Calculated properties

1. cubic Au (space group Fm3̄m), gold-vacancy-assisted migration of gold-site niobium, path: the lowest for long-range travel: DFT-PBEsol (remark: this method missed its lab check) activation volume for migration (positive when the barrier increases with pressure) 2.8 Å³, strain derivative of the migration barrier for biaxial strain in the (111) plane (tensile positive), minimum over orientations -23 meV/%, biaxial strain sensitivity of the activation energy for migration, (111) plane, tension positive, signed maximum over orientations -16 meV/%, lower limit over orientations of the slope of hopping barrier versus tensile strain, uniaxial loading along [100] -70 meV/%, highest change in migration barrier per unit tensile strain over all orientations, uniaxial stress along [100] 32 meV/%
2. homogeneous gas-phase protolytic reaction between SiH₂ClNH₂ and NH₃ producing SiH₂(NH₂)₂ and HCl: ωB97M-V//ωB97X-D3(BJ) enthalpy of reaction at 298 K 43.2 kJ/mol, Gibbs free energy change for the reaction at 100 °C and 1 bar 44.5 kJ/mol, Gibbs free energy change for the reaction at 200 °C and 1 bar 44.6 kJ/mol, Gibbs free energy change for the reaction at 300 °C and 1 bar 44.5 kJ/mol, Gibbs free energy change for the reaction at 400 °C and 1 bar 44.2 kJ/mol
3. 3C-SiC, manganese replacing silicon (Mn_{Si}), 3C polytype, charge -2, spin 5/2, about Td symmetry, nucleus: Mn with 4 C at 2.06 Å, part of the defect and with the most spin: DFT-HSE06 N↑ − N↓ in the atom's Voronoi cell 4.296 electrons, s-orbital spin population in the atom's PAW sphere 0.031 electrons, l = 1 component of the spin population in the atom's PAW sphere 0.103 electrons, d-orbital spin population in the atom's PAW sphere 3.957 electrons
4. otherwise clean InN(101̄0) surface, reaction Al(CH3)2* + H* → AlCH3* + CH4(g) (elimination from an adsorbed fragment; the group's CH3 leaves with the other site's H) at two bonded surface atoms (In-H and N-Al(CH3)2), in-plane supercell area 1.61 nm²: HSE06-D3(BJ)//r2SCAN+rVV10 (remark: not checked against measurements; its electronic state is in doubt; the surface rearranged as it relaxed) ΔE_des of the gaseous product 0.27 eV
5. free-standing SnO₂ in the rutile structure (P42/mnm, (110) slab, thickness = 6 cation layers), 2×1 supercell, non-passivated, 2 In_Sn and 1 V_O in each 43 Å² cell, dopants placed in the outermost cation layer: r2SCAN on r2SCAN+rVV10 geometries (remark: not checked against measurements) solution energy (taking up bixbyite In2O3 and giving off rutile SnO2) 0.020 eV per In, change in E_vac(dopant side) − E_vac(far side) due to doping -0.84 eV
6. sinoite (Si₂N₂O), interstitial cobalt diffusion, path: the lowest for long-range travel along one line, charge 0: DFT-HSE06 (remark: a rival form or path lies close; the supercell may bias an open shell's anisotropy; not checked against measurements) lowest eigenvalue of the saddle-point elastic dipole tensor relative to the orientation-averaged ground state (positive for lattice expansion) -1.5 eV, second-largest eigenvalue of the migration dipole tensor P_sad − ⟨P_gs⟩, ground state averaged over its orientations, positive sign for dilation 1.5 eV, largest eigenvalue of ΔP_ij = P_ij(saddle) − ⟨P_ij(ground state)⟩ averaged over orientations (positive for lattice expansion) 3.7 eV
7. CuBr(110), reaction Cu(NH3)* + Br* → Cu vacancy + CuBr(NH3)(g) at a top Cu atom (originally bonded to 3 Br), 1.78 nm² cell: ωB97M-V//r2SCAN+rVV10 (remark: not checked against measurements; the whole slab distorted, so it may not be the real surface) energy required for desorption of the etch product 1.95 eV
8. amorphous In-Ga-O with In:Ga = 2:1, O atom (bonded to 3 In; 3.37 Å from the defect) at interstitial H (charge -1; as a hydroxyl; nearest metals In at 2.8 Å, In at 2.9 Å, Ga at 2.9 Å, In at 3.0 Å and In at 3.1 Å): LAK on r2SCAN geometries (remark: such values missed their lab check; a learned potential made the glass; metals trap two of the electrons, and in HSE06 such forms are almost never as stable as charge +1; includes a lasting rearrangement of the glass) ¹⁷O quadrupolar coupling constant C_Q 5.39 MHz
9. thermal ALD of Cu on Cu(111) from [CuI]3, then CH3CH2I, then H2, doses: 10 Pa for 2 s then 100 Pa for 10 s then 100 Pa for 10 s, with 5 s purges: a mean-field microkinetic model on RPBE//rev-vdW-DF2 (worse than guessing on published processes) (remark: this model missed its lab check; growth may be false or begin too cold, as the functionals may put it too far downhill; no growth of Cu) net Cu loading per cycle at T = 100 °C 0.00 atoms/nm², net Cu loading per cycle at T = 200 °C 0.00 atoms/nm²
10. amorphous mixed oxide of indium, gallium and zinc in the atomic proportions 4:1:1, O atom (bonded to 4 In; 2.81 Å from the defect) at an O vacancy holding one H (charge -1; as H on metal; the missing O was bonded to 3 In and 1 Zn; nearest metals In at 1.9 Å, Zn at 2.2 Å, In at 2.3 Å, In at 2.5 Å and Ga at 3.2 Å): DFT-r2SCAN (remark: such values missed their lab check; a learned potential made the glass; it may ionize in a larger cell; metals trap two of the electrons, and in HSE06 such forms are almost never as stable as charge +1) ¹⁷O quadrupolar coupling constant C_Q 3.16 MHz, asymmetry η_Q of the quadrupole coupling tensor 0.54
11. gaseous GeCl2(NCMe), name: (acetonitrile)dichlorogermanium: G0W0@ωB97X-D3(BJ)//ωB97X-D3(BJ) binding energy of occupied level 1 counted down from the HOMO, degenerate levels counted once 9.3 eV, binding energy of occupied level 2 counted down from the HOMO, degenerate levels counted once 10.5 eV, binding energy of occupied level 3 counted down from the HOMO, degenerate levels counted once 10.8 eV, binding energy of occupied level 4 counted down from the HOMO, degenerate levels counted once 11.2 eV, binding energy of occupied level 5 counted down from the HOMO, degenerate levels counted once 11.7 eV, binding energy of occupied level 6 counted down from the HOMO, degenerate levels counted once 12.4 eV
12. wurtzite AlN (space group P6₃mc), rhenium replacing aluminum (Re_{Al}), total magnetization (μB): 1 for q = +1, 0 for q = 0: HISS mass-weighted displacement ΔQ between charge states +1 and 0 1.83 amu^½ Å, largest shift in atomic position between the relaxed +1 and 0 charge states 0.12 angstrom
13. ordered Hf₀.₅Zr₀.₅O₂ (space group Pc), pair made of lanthanum replacing hafnium and hydrogen at an interstitial site (La_{Hf}–Hᵢ), polar orthorhombic phase, Hf and Zr in alternate (001) planes, charge -1, spin 1/2, about C1 symmetry, nucleus: Hf with 7 O at 2.07 to 2.20 Å, 3.39 Å from the atom with the most spin: DD-PBE0 on HSE06 geometries (remark: this charge is never the stable one) N↑ − N↓ in the atom's Voronoi cell 0.044 electrons
14. Cl-covered monoclinic HfO₂(1̄11) with 2.3 terminal (on-top) and 6.9 bridging Cl per nm², recoil ejection of O from the surface, O recoil of 11.75 eV, one trajectory, polar 25° from the outward normal, azimuth random among open directions, O 2.20 Å below the topmost atom with 3 bonds to surface Hf atoms, 1.31 nm² cell, 0 K: r2SCAN molecular dynamics attractive force drawing O back to the surface after 70.94 fs 0.05 eV/Å, attractive force drawing O back to the surface after 87.39 fs 0.02 eV/Å, attractive force drawing O back to the surface after 104.11 fs 0.04 eV/Å
15. H-terminated Ge(001)-(2×1) except at the reaction site, reaction PH2* + H* → PH* + H2(g) (elimination from an adsorbed fragment; the group's H leaves with the other site's H) at neighbouring atoms of two dimers in one row (Ge-PH2 and Ge-H), in-plane supercell area 2.56 nm²: r2SCAN+rVV10 (remark: not checked against measurements) reaction energy to the separated products at the best site found 1.35 eV
16. YF₃(010) slab with one more YF₃ unit, reaction Y(CH3)* + 2 F* → YF2(CH3)(g) at the added Y atom (originally bonded to 6 F), 1.66 nm² slab cell: RPBE//r2SCAN+rVV10 (remark: not checked against measurements) energy required for desorption of the etch product 1.86 eV
17. monoclinic ZnGaInO₄ (space group P2/m), pair made of lithium replacing zinc and nitrogen replacing oxygen (Li_{Zn}–N_{O}), cation-ordered structure, O site coordinated by 2 Ga + 2 Zn, average distance 1.99 Å, total magnetic moment 1 μB for q = +3 and 2 μB for q = +2, metastable configuration for q = +2: DFT-HSE06 (remark: one charge is never the lowest (negative U); such energies were too low in their lab check) vertical photoionization energy for electron emission from charge state +2 2.01 eV, vertical emission energy for radiative hole capture at charge state +2 1.01 eV
18. amorphous In-Ga-Zn oxide (In:Ga:Zn = 10:1:1), In atom (bonded to 5 O; 3.86 Å from the defect) at interstitial H (charge -1; as a hydroxyl; nearest metals In at 2.7 Å, In at 2.8 Å, In at 2.8 Å, In at 3.0 Å and In at 3.0 Å): HSE06 on r2SCAN geometries (remark: such values missed their lab check, which had only other elements; a learned potential made the glass; metals trap two of the electrons, and in HSE06 such forms are almost never as stable as charge +1; includes a lasting rearrangement of the glass) ¹¹⁵In quadrupolar coupling constant C_Q 242 MHz
19. β-Si₃N₄(0001) surface with 6.0 NH₂ and 6.0 NH groups per nm², etch step (*N)2SiF2 + H(g) → (*N)SiF2• + *NH (H• breaking the Si-N back bond, from the N side; once the site has reacted with 1 HF; the site also has a dative bond to *NH2), 1.50 nm² slab cell: transition-state theory on rev-vdW-DF2//r2SCAN+rVV10 (remark: r2SCAN+rVV10 missed its lab check on barriers; semilocal DFT tends to lower or remove radicals' barriers) log10 of the rate coefficient in s⁻¹ for crossing the activation barrier from the adsorbed state, 25 °C 5.2
20. (Ga, P) co-doped monoclinic Hf₀.₅Zr₀.₅O₂ (P21/c) with 9.38% Ga and 9.38% P on the cation sites, cell and ions relaxed to zero stress, single Hf₁₃Zr₁₃Ga₃P₃O₆₄ SQS cell: r2SCAN+rVV10 (remark: not checked against measurements) calculated energy band gap (counting any defect levels) 4.01 eV
21. Ge(001)-2x1:H, reaction Si2H6(g) + H* → SiH3* + SiH4(g) (exchange with a surface group; the molecule's Si atom gives one of its own H atoms to the leaving group, and takes the surface's) at a surface Sn atom next to Ge, in-plane supercell area 2.56 nm²: transition-state theory on ωB97M-V//r2SCAN+rVV10 (remark: not checked against measurements) log10 of the gas-surface reaction rate in s⁻¹ per free site at a reactant gas pressure of 1 Torr and 300 °C -10.6, log10 of the gas-surface reaction rate in s⁻¹ per free site at a reactant gas pressure of 1 Torr and 400 °C -8.6, log10 of the gas-surface reaction rate in s⁻¹ per free site at a reactant gas pressure of 1 Torr and 500 °C -7.2, lg(k/s⁻¹), adsorbed state → TS, at 300 °C -3.7, lg(k/s⁻¹), adsorbed state → TS, at 400 °C -1.2, lg(k/s⁻¹), adsorbed state → TS, at 500 °C 0.6
22. Zr/1T-HfS₂ monolayer with one upper-face S monovacancy (one Zr atom, no substrate): RPBE on r2SCAN+rVV10 geometries (remark: not checked against measurements; may not be converged; from below, a trap on the path costs more to leave) E_a for penetration of the sheet from above, from the landing site 1.89 eV, penetration barrier from below, relative to the landing site 2.26 eV
23. added chlorine atom in amorphous Ru₈₀P₂₀, zero-point energy omitted, average of the model structures: PBEsol on rescaled r2SCAN geometries (remark: not checked against measurements; for H in metallic glasses such barriers are mostly above the measured ones; a learned potential made the glass) permeability activation energy E_Φ per atom referenced to Cl₂(g) 3.89 eV
24. tetragonal TiSrO₃ (space group I4/mcm), vanadium replacing titanium, charge 0, spin 1/2, about C1 symmetry, nucleus: Ti with 6 O at 1.87 to 2.05 Å, 3.87 Å from the atom with the most spin, mean of 2 alike: DD-PBE0 on HSE06 geometries (remark: some of the distortion may be the host's own) N↑ − N↓ in the atom's Voronoi cell 0.010 electrons
25. reaction Hf(MeCp)2(NH)* → Hf(MeCp)2* + NH* on Hf/N-terminated HfN(100): harmonic transition-state theory on rev-vdW-DF2 (remark: this method missed its lab check on barriers; the barrier may be far too high, as the path may not begin at the reactant's lowest pose) log10 of the site-normalized backward rate constant in s⁻¹ at unit coverages, 300 °C 8.5
26. wet-etch step in which H₃PO₄ in water breaks the Hf-O bond of the HfO₂ cluster model Hf(OH)F₂-OHf(OH)₃, 3 additional explicit water molecules, 1 M etchant, pathway in which the metal first binds the incoming group: r2SCAN-D4/SMD//B3LYP-D4 (remark: this method missed its lab check; includes the metal's uptake of water; the metal may hold too few waters; forms with a further bridge, which can be much lower, were left out) free energy of the pre-reaction complex with respect to the isolated reactants at 25 °C -115.5 kJ/mol, free energy of the Hf–O bond-forming transition state TS1 relative to the isolated reactants at 25 °C -97.6 kJ/mol, ΔG for forming the first intermediate, with the bond unbroken and a new non-water ligand on the metal, from the separate reactants at 25 °C -154.6 kJ/mol, G_rel of intermediate 2 after coordination of a new non-water ligand to the metal and before bond cleavage (25 °C, reference: separated reactants) -115.5 kJ/mol, ΔG(separated reactants → product complex) at 25 °C -133.2 kJ/mol
27. O₂(ads) → 2 O(ads) on Rh(211) covered with 2.8 CH₂CHCH₂ nm⁻², slab cell with a surface area of 1.07 nm²: harmonic transition-state theory on rev-vdW-DF2 (remark: this method missed its lab check on clean surfaces' barriers; the layer rearranges into a higher form than its reference, and a lower one may exist) log10 of the site-normalized backward rate constant in s⁻¹ at unit coverages, 300 °C -7.1
28. bare GaN(10-10), ordered monolayer of the amine C10H6F17N (R-NH2 → RNH2*, R = 1H,1H,2H,2H-perfluorodecyl), 2.03 molecules per nm², 1 per cell: optB88-vdW on rev-vdW-DF2 geometries (remark: this kind of calculation missed its lab check; such changes were mostly too negative; protons moved, so the layer isn't quite the equation's product) work function change upon coating (vacuum level shift, no band bending) -0.31 eV
29. ferroelectric Pca2_1 HfO₂(001) film sandwiched between Mo(110) electrodes under short-circuit conditions, 8 cation planes thick, bcc Mo strained to fit the film, abrupt single-domain model, polarization counted from cubic fluorite, with 1/2 O added for each outermost cation at its top interface, polarized away from the top interface, planes counted from the interface that the polarization points away from: r2SCAN+rVV10 (remark: not checked against measurements) mean cation Bader charge q_Bader in cation plane 7 2.65 e, mean cation Bader charge q_Bader in cation plane 8 2.29 e
30. alpha-Al₂O₃, platinum replacing aluminum (Pt_{Al}), charge +2, spin 1/2, about C1 symmetry, nucleus: O with 3 Al at 1.92 to 2.11 Å and 1 Pt at 1.95 Å, 1.95 Å from the atom with the most spin: DFT-HSE06 isotropic ¹⁷O HFCC -2.47 MHz, ¹⁷O anisotropic hfi parameter (A∥ − a)/2 -8.65 MHz, oxygen-17 quadrupole coupling constant (QCC) -6.04 MHz, asymmetry of the EFG tensor 0.61, N↑ − N↓ in the atom's Voronoi cell 0.040 electrons, s-orbital spin population in the atom's PAW sphere 0.001 electrons
31. amorphous HfO₂ layer between (001)-oriented TiN electrodes, added F atom (bonded to 1 Ti at 2.03 Å and 2 Hf at 2.10 to 2.24 Å; 1.7 Å into the amorphous HfO2 from the electrode's outer plane) at interstitial F (1.7 Å into the amorphous HfO2 from the electrode's outer plane) in a stack: r2SCAN ΔSCF (remark: atoms' shifts narrowly missed their lab check; one small model of the interface; the stack has a lower, rebuilt form; includes a wider rearrangement of the stack; atoms move off their sites; the oxide's binding energies are probably too high) F 1s BE (vs. E_F, calibrated to one measured line) 686.42 eV
32. c-BN, pair made of oxygen replacing nitrogen and a boron vacancy (O_{N}–V_{B}), charge +1, spin 3/2, about C3v symmetry, nucleus: B with 4 N at 1.56 Å, 3.82 Å from the atom with the most spin, mean of 6 alike: DD-PBE0 on HSE06 geometries (remark: a state with opposed spins is lower; not HSE06's ground state) isotropic component of the boron-11 hyperfine interaction 0.77 MHz, ¹¹B anisotropic hyperfine constant b (A∥ = a + 2b) 0.39 MHz, ¹¹B quadrupolar coupling constant C_Q 0.08 MHz, N↑ − N↓ in the atom's Voronoi cell 0.005 electrons